| Compound | System | Theory | Remark | Result |
|---|---|---|---|---|
| polar orthorhombic Pca2_1 phase of ZrO2 with 12.5% of its cations replaced by La plane by plane in adjacent planes normal to its a axis and 3.12% of its O sites vacant for charge compensation | stress-free, Zr28La4O62 cell, single domain, axis 1 the long one and 3 along the polarization as counted from fluorite | r²SCAN | not checked against measurements; a more distorted form of the stress-free polar phase is lower | 33 component of the piezoelectric strain tensor d -0.3 pm/V; 31 component of the piezoelectric strain tensor d -5.3 pm/V; 32 component of the piezoelectric strain tensor d -8.7 pm/V; 15 component of the piezoelectric strain tensor d -2.3 pm/V; 24 component of the piezoelectric strain tensor d 6.3 pm/V; substrate-clamped piezoelectric response d33,f along c -3.40 pm/V |
| polar orthorhombic (Pca21) HfO2 with Nd on 12.5% of the cation sites and compensating vacancies on 3.12% of the O sites | stress-free, one quasi-random Hf28Nd4O62 cell, single domain, axis 1 the long one and 3 along the polarization as counted from fluorite | r²SCAN+rVV10 | not checked against measurements; the polar phase is strongly distorted | 33 component of the piezoelectric strain tensor d -0.6 pm/V; 31 component of the piezoelectric strain tensor d 0.2 pm/V; 32 component of the piezoelectric strain tensor d -1.2 pm/V; 15 component of the piezoelectric strain tensor d 3.9 pm/V; 24 component of the piezoelectric strain tensor d 8.5 pm/V; substrate-clamped piezoelectric response d33,f along c -0.98 pm/V |
| Sr,Mo-codoped polar orthorhombic ZrO2 (Pca2₁) with 6.25% Sr and 6.25% Mo on the cation sites | stress-free, one quasi-random Zr28Sr2Mo2O64 cell, single domain, axis 1 the long one and 3 along the polarization as counted from fluorite | GGA-PBEsol | not checked against measurements; uncertain, as one strain is very soft; functionals disagree widely | 33 component of the piezoelectric strain tensor d -4.4 pm/V |
| polar orthorhombic (Pca21) ZrO2 with V on 12.5% of the cation sites and N on 6.25% of the anion sites | stress-free, one quasi-random Zr28V4O60N4 cell, single domain, axis 1 the long one and 3 along the polarization as counted from fluorite | GGA-PBEsol | not checked against measurements; a more distorted form of the stress-free polar phase is lower | 33 component of the piezoelectric strain tensor d -2.2 pm/V; 31 component of the piezoelectric strain tensor d -6.5 pm/V; 32 component of the piezoelectric strain tensor d -2.1 pm/V; 15 component of the piezoelectric strain tensor d -8.0 pm/V; 24 component of the piezoelectric strain tensor d 12.6 pm/V; substrate-clamped piezoelectric response d33,f along c -4.61 pm/V |
| wz-AlN:Zn,Ti with 16.7% Zn and 16.7% Ti as percentages of all cation sites | stress-free, one quasi-random Al32Zn8Ti8N48 cell, single domain | GGA-PBEsol | the same calculation in r2SCAN+rVV10 missed its lab check | 33 component of the piezoelectric strain tensor d 9.6 pm/V; 31 component of the piezoelectric strain tensor d -3.8 pm/V; 15 component of the piezoelectric strain tensor d -2.9 pm/V; substrate-clamped piezoelectric response d33,f along c 6.20 pm/V |
| wurtzite AlN doped with 2.08% B on the cation sites | stress-free, one quasi-random Al47BN48 cell, single domain | GGA-PBEsol | the same calculation in r2SCAN+rVV10 missed its lab check | 33 component of the piezoelectric strain tensor d 5.9 pm/V; 31 component of the piezoelectric strain tensor d -2.4 pm/V; 15 component of the piezoelectric strain tensor d -2.9 pm/V; substrate-clamped piezoelectric response d33,f along c 4.40 pm/V |
| wz-AlN containing Mg and Hf at overall cation-site fractions of 25% and 25%, with both dopants limited to every other (0001) cation layer | stress-free, Al24Mg12Hf12N48 cell, single domain | r²SCAN | the same calculation in r2SCAN+rVV10 missed its lab check | 33 component of the piezoelectric strain tensor d 17.3 pm/V; 31 component of the piezoelectric strain tensor d -6.5 pm/V; 15 component of the piezoelectric strain tensor d -4.2 pm/V; substrate-clamped piezoelectric response d33,f along c 9.77 pm/V |
| wurtzite GaN with Sr on 12.5% of the cation sites and Ti on 12.5% of the cation sites | stress-free, one quasi-random Ga36Sr6Ti6N48 cell, single domain | LDA | the same calculation in r2SCAN+rVV10 missed its lab check | 33 component of the piezoelectric strain tensor d 5.1 pm/V; 31 component of the piezoelectric strain tensor d -2.2 pm/V; 15 component of the piezoelectric strain tensor d -4.6 pm/V; substrate-clamped piezoelectric response d33,f along c 3.39 pm/V |
| polar orthorhombic (Pca21) ZrO2 with Co on 3.12% of the cation sites and compensating vacancies on 1.56% of the O sites | stress-free, one quasi-random Zr31CoO63 cell, single domain, axis 1 the long one and 3 along the polarization as counted from fluorite | LDA | not checked against measurements; the gap is narrow, which makes responses unsure | 33 component of the piezoelectric strain tensor d -3.4 pm/V; 31 component of the piezoelectric strain tensor d -0.7 pm/V; 32 component of the piezoelectric strain tensor d -3.5 pm/V; 15 component of the piezoelectric strain tensor d -2.3 pm/V; 24 component of the piezoelectric strain tensor d 9.4 pm/V; substrate-clamped piezoelectric response d33,f along c -4.83 pm/V |
| wurtzite Al0.75Sc0.25N with Hf on 12.5% of the cation sites and compensating vacancies on 4.17% of the cation sites | stress-free, one quasi-random Al28Sc12Hf6N48 cell, single domain | LDA | the same calculation in r2SCAN+rVV10 missed its lab check | 33 component of the piezoelectric strain tensor d 44.3 pm/V; 31 component of the piezoelectric strain tensor d -14.8 pm/V; 15 component of the piezoelectric strain tensor d -1.5 pm/V; substrate-clamped piezoelectric response d33,f along c 20.95 pm/V |
| polar o-ZrO2 co-doped with cation-site Ta (6.25%) and anion-site N (3.12%) | stress-free, one quasi-random Zr30Ta2O62N2 cell, single domain, axis 1 the long one and 3 along the polarization as counted from fluorite | r²SCAN+rVV10 | not checked against measurements | 33 component of the piezoelectric strain tensor d -2.2 pm/V; 31 component of the piezoelectric strain tensor d -3.4 pm/V; 32 component of the piezoelectric strain tensor d -3.2 pm/V; 15 component of the piezoelectric strain tensor d -3.7 pm/V; 24 component of the piezoelectric strain tensor d 8.9 pm/V; substrate-clamped piezoelectric response d33,f along c -4.22 pm/V |
| wurtzite ZnO doped with 16.7% Cd on the cation sites | stress-free, one quasi-random Zn40Cd8O48 cell, single domain | GGA-PBEsol | the same calculation in r2SCAN+rVV10 missed its lab check; the gap is narrow, which makes responses unsure | 33 component of the piezoelectric strain tensor d 14.9 pm/V; 31 component of the piezoelectric strain tensor d -7.3 pm/V; 15 component of the piezoelectric strain tensor d -16.0 pm/V; substrate-clamped piezoelectric response d33,f along c 6.81 pm/V |